1. orthorhombic magnesium beryllium telluride MgBeTe2 [Pna21, orthorhombic], carriers: holes: HSE06 with spin-orbit coupling where it matters, at 300 K density-of-states mass of the holes in HSE06 0.60 mₑ
2. tetragonal rubidium tungsten oxide Rb4W4O13 [P4/mmm, tetragonal]: DFT (r2SCAN) density 7.44 g/cm³, energy above competing phases 82 meV/atom, cohesive energy 5.69 eV/atom, states at Fermi level 0.17 per eV per atom
3. monoclinic Ca3Li4Si2N6 [C2/m, monoclinic]: DD-r2SCANH theoretical band gap 4.31 eV
4. trigonal rhenium technetium carbide Re3TcC2 [P-3m1, trigonal]: DFT (r2SCAN) bulk modulus 409 GPa